[r²SCAN+rVV10] monoclinic InSbS (Cm): layer spacing in the crystal = 6.46 Å, shortest contact between layers = 3.42 Å
[HSE06] monoclinic zirconium oxide (P2_1/c), hafnium atom occupying a zirconium lattice site neighboring an aluminum atom occupying a zirconium lattice site: binding energy (positive if they attract) (Al_Zr(0) + Hf_Zr(0) → Al_Zr–Hf_Zr(0)) = 0.01 eV, binding energy (positive if they attract) (Al_Zr(-1) + Hf_Zr(0) → Al_Zr–Hf_Zr(-1)) = 0.01 eV
[r²SCAN+U] monoclinic Sr2Mn3(HPO4)2(PO4)2(10-1) surface (P2_1/c), top layer O, then O and Sr: empty surface states below conduction bottom = 0.48 eV, tensile surface stress averaged over directions = 0.0 N/m
[r²SCAN+rVV10 with HSE06 band edges] rhombohedral CuSbS3 (R-3), antimony antisite on the copper site, defect formation energy minimized over growth conditions (remark: further charges may be stable): formation energy with Fermi level in mid gap = 0.33 eV